We ran RPBE//r2SCAN+rVV10 on the etch step (*O)2SnF2 + HF(g) + H2O(g) → (*O)SnF3···*OH + H2O(g) (HF adding across the Sn-O back bond, with H2O as the proton's relay; once the site has reacted with 1 HF; Sn in place of the reacting Si atom; the site also has a dative bond to *OH) on α-cristobalite SiO2(101) with 4.9 single silanols per nm² (1.63 nm² cell) (remark: r2SCAN+rVV10 missed its lab check on barriers; a barrierless path may exist; a higher saddle may lie on the way; the saddle covers only a later part of the step) and found that its E_act (measured from the beginning of the reaction pathway) is 0.59 eV, its transition state energy ETS referenced to the free reactants is -0.25 eV and its overall reaction barrier, taken as the greatest climb from any state to a later one on the energy profile including desorption is 0.59 eV.

We ran rev-vdW-DF2//r2SCAN+rVV10 on the reaction Al(CH3)3(g) → Al(CH3)2* + CH3* (dissociative adsorption; Al(CH3)2 goes to the P atom and CH3 to the In atom) at the two atoms of one dimer (bare In and bare P) on clean InP(001)-2×4 with mixed dimers (2.77 nm² cell) (remark: r2SCAN+rVV10 missed its lab check on barriers) and found that its activation energy with respect to the adsorbed reactant is 0.04 eV, its relative energy of the transition state (zero = separated reactants) is -0.85 eV and its reverse barrier is 0.04 eV.

When the ligand transfer F* + SiCl4 → Cl* + SiFCl3, which hands Cl to a top Hf atom (originally bonded to 5 F and 1 O) on a-HfO2 with 6.7 F/nm² (1.19 nm² cell) is calculated with HSE06-D3(BJ)//r2SCAN+rVV10 (remark: r2SCAN+rVV10 missed its lab check on barriers; one patch of a glass that a learned potential made; the surface is metastable, as it has a lower form), the reaction barrier with respect to the adsorbed reactant is 0.86 eV, the apparent activation barrier relative to the separated reactants is 0.12 eV, the reverse activation barrier relative to the adsorbed products is 0.78 eV and the effective barrier including desorption, defined as the largest rise from any state to a later state is 0.86 eV.

We ran rev-vdW-DF2//r2SCAN+rVV10 on the etch step (*Si)Si(OH)3 + H2O(g) + H2O(g) → *SiH + H2O(g) + Si(OH)4(g) (H2O breaking the last Si-Si back bond, with a second H2O as the proton's relay; once the site has reacted with 2 H2O) on Si(111) with a monolayer of H (one on each outermost Si atom) (1.15 nm² cell) (remark: r2SCAN+rVV10 missed its lab check on barriers) and found that its activation barrier (from an intermediate) is 1.29 eV and its transition state energy ETS referenced to the free reactants is 0.18 eV.